gaseous Co(nacnac)2, nacnac: N,N'-dimethyl-2,4-pentanediiminato by PBE0-D3(BJ) -> Co-N internuclear separation (center-ligand) 1.955 angstrom, IAO atomic charge at the Co centre 1.23 e, q_Bader(Co), central atom 1.24 e
gas-phase protolysis CoCp2 + N2H4 → Co(NH2NH)Cp + CpH by ωB97X-D3(BJ) -> Co-N bond length in the first product (bond formed by the reaction) 1.84 angstrom, Mayer's bond order for the new cobalt-nitrogen bond in the first-listed product 1.45, Hirshfeld atomic charge of cobalt in product 1 0.11 e, r_H–C (new bond in product 2) 1.11 angstrom, H-C Mayer BO (bond formed, product 2) 0.92
gaseous Co(NMe2)⁻, quartet, anion of: (dimethylamido)cobalt by ωB97X-D3(BJ) -> Co–N interatomic distance 1.901 angstrom
gaseous Co(NMe2), name: (dimethylamido)cobalt by ωB97X-D3(BJ) (remark: a ground state's spin is unsure) -> Co–N interatomic distance 1.782 angstrom
gaseous Co(NH2)2, name: diamidocobalt by ωB97X-D3(BJ) -> centre-to-ligand Co–N distance 1.824 angstrom, θ_N-Co-N 180 deg